First-principles data

PBEsol gives tetragonal TiMoN [I4_1md] a cell volume per atom of 11.8 Å³/atom.
HSE06@PBE gives Mg2GeO4 [Fd-3m] (+1.5% biaxial strain in the (001) plane) a calculated band gap of 4.98 eV. When Mg2GeO4 (spinel, Fd-3m) is measured, the optical gap is 5.1 eV (film, spectroscopic ellipsometry).
PBEsol predicts that AlB2-type lutetium diboride (remark: doubtful) has an electron-phonon resistivity at 300 K of 9.6 μΩ·cm.
PBE predicts that hexagonal IrAu [P-6m2] has a cell volume per atom of 16.1 Å³/atom.